crystal & symmetry & theory & mean Co spin moment together with the spin it induces in its surroundings [μ_B] \\
\hline
HoCoB5O10 & P21/c & r2SCAN+U & 3 \\